Computed values

crystal & symmetry & case & method & remark & result \\
\hline
Al$_3$Ga$_4$As$_7$ & #44 & neutral point defect Al$_\text{Ga}$ (site 1 of 4), 28 atoms/cell & LDA & - & computed maximum gap around the Fermi energy 0.960 eV; computed gap between the highest occupied and lowest unoccupied levels 0.960 eV \\
AlRuZr(100) surface & #63 & 4.1 Å thick layer & PBEsol & - & surface energy 2.2 J/m² \\
ZnCd$_4$STe$_4$ & #8 & - & vdW-DF-cx & - & computed maximum gap around the Fermi energy 0.640 eV; computed gap between the highest occupied and lowest unoccupied levels 0.640 eV \\
YSc2AlO6 & R3 & neutral Cu interstitial, 40-atom cell & r²SCAN+D3(BJ)-ATM & - & net spin magnetisation per cell 1 Bohr magnetons; highest spin magnetic moment among all atomic sites 0.211 Bohr magnetons \\
ZnMg$_3$Ba$_4$ & #123 & - & HSE06 & - & mean density of states in a window of roughly ±0.4 eV centred on E$_F$ 0.792 states/eV per atom \\
RhCa$_2$F$_8$(001) surface & #12 & 8.5 Å thick layer & HSE12s & doubtful: this k-mesh is coarse for a metal & VBM depth below vacuum 8.5 eV \\
Re$_2$SSe$_2$Te & #2 & freestanding sheet, 1L nanosheet & rev-vdW-DF2 & - & VBM depth below vacuum 5.1 eV \\
calcium difluoride & #225 & point defect K$_\text{Ca}$, 6.25% K substitution & r²SCAN & doubtful: the moment doesn't fit the electron count, so bands are partly filled on this k-mesh & net spin magnetisation per cell 0.797 Bohr magnetons; highest spin magnetic moment among all atomic sites 0.047 Bohr magnetons \\